Calculated properties

When Mn2Fe5Co (space group P4mm, tetragonal) is calculated with MEAM (force field), the elastic modulus C44 is 110.6 GPa, the ν (Hill average) is 0.313, the longitudinal acoustic velocity (polycrystalline average) is 5.783 km/s, the S-wave velocity of the polycrystalline material is 3.019 km/s and the θD^el is 442.4 K.

When Mg2Sc2Pt3 (space group R-3m, rhombohedral) is calculated with PET-OMAD-S (machine-learned potential), the elastic modulus C44 is 40.46 GPa, the ν (Hill average) is 0.318, the longitudinal acoustic velocity (polycrystalline average) is 4.108 km/s, the S-wave velocity of the polycrystalline material is 2.120 km/s and the θD^el is 268.4 K.

When Pd6AuPt (space group P4/mmm, tetragonal) is calculated with PET-MAD-S 1.6 (machine-learned potential), the elastic modulus C44 is 55.89 GPa, the ν (Hill average) is 0.392, the longitudinal acoustic velocity (polycrystalline average) is 3.974 km/s, the S-wave velocity of the polycrystalline material is 1.673 km/s and the θD^el is 226.7 K.

When MgHg2Zn2Se5 (space group R3m) is calculated with DFT-PBEsol, the elastic modulus C44 is 14.78 GPa, the ν (Hill average) is 0.355, the longitudinal acoustic velocity (polycrystalline average) is 3.538 km/s, the S-wave velocity of the polycrystalline material is 1.677 km/s and the θD^el is 190.5 K.